Ag3Al [P-6m2] was studied in r²SCAN, where its calculated electronic band gap equals 0.00 eV.

When AlP (F-43m) at ambient pressure is measured, the band gap is 2.45 eV (300 K). Within GLLB-SC, wurtzite AlP (at 1.5 GPa) is found to have a calculated electronic band gap of 3.27 eV.

monoclinic calcium lead oxide CaPbO3 [C2/m] was studied in HSE06, where its calculated electronic band gap equals 2.07 eV.

Within HSE06, tetragonal zirconium antimonide ZrSb2 [I4/mcm] is found to have a calculated electronic band gap of 0.00 eV.

tetragonal cobalt gallium germanide Co4Ga3Ge [P4/mmm] (+0.5% uniaxial strain along [110]) was studied in r²SCAN, where its calculated electronic band gap equals 0.00 eV.

triclinic ordered BeGeP0.5As0.5Bi [P1] was studied in PBEsol, where its calculated electronic band gap equals 0.00 eV.

Within HSEsol, tetragonal ordered Sn0.25Si0.25Ge0.5 [P-4m2] is found to have a calculated electronic band gap of 0.56 eV.

tetragonal scandium magnesium silicide Sc2MgSi2 [P4/mbm] was studied in r²SCAN+rVV10, where its calculated electronic band gap equals 0.00 eV.

orthorhombic HfPb2GeO8 [Cmmm] was studied in HSE03, where its calculated electronic band gap equals 1.72 eV.

Within PBEsol, trigonal VSiGe [P3_212] is found to have a calculated electronic band gap of 0.00 eV.

Within LDA, rhombohedral ordered HgS0.4Te0.6 [R3m] is found to have a calculated electronic band gap of 0.00 eV.

matlockite-type BaFCl was studied in HSE12s, where its calculated electronic band gap equals 6.97 eV.

monoclinic magnesium cadmium beryllium telluride MgCd2BeTe4 [Pm] was studied in DD-RSH-CAM, where its calculated electronic band gap equals 2.58 eV.

cubic ordered Y3Sn0.5Ge0.5C [Fm-3m] was studied in PBEsol+SOC, where its calculated electronic band gap equals 0.00 eV.

Within PBEsol, BaCo2B2 [I4/mmm] is found to have a calculated electronic band gap of 0.00 eV.

tetragonal ordered Pd2Ge0.5Si0.5 [P4/mmm] was studied in r²SCAN-L, where its calculated electronic band gap equals 0.00 eV.

Within LDA, tetragonal intermetallic FeGa3 [P4_2/mnm] is found to have a calculated electronic band gap of 0.44 eV.

Within HSE06, rhombohedral vanadium iridium carbide V2IrC [R-3m] is found to have a calculated electronic band gap of 0.00 eV.

Within HSE06, monoclinic sodium mercury selenide NaHgSe [C2/m] is found to have a calculated electronic band gap of 2.12 eV.

Within HSE06, cubic magnesium palladium telluride MgPdTe [F-43m] is found to have a calculated electronic band gap of 0.00 eV.

triclinic B6AsP3Sb2 [P1] was studied in PBEsol, where its calculated electronic band gap equals 0.54 eV.

Measurements on CuI (zincblende, F-43m) find a band gap of 3.12 eV (direct, T up to about 10 K). monoclinic copper iodide CuI [C2/m] was studied in evGW0@r²SCAN, where its calculated electronic band gap equals 2.87 eV.

Within HSE06, monoclinic cesium strontium magnesium sulfide Cs2SrMg2S4 [C2/m] (-0.8% biaxial strain in the (001) plane) is found to have a calculated electronic band gap of 3.77 eV.

Within HSE06, monoclinic Sc2AsSe [C2/m] is found to have a calculated electronic band gap of 0.00 eV.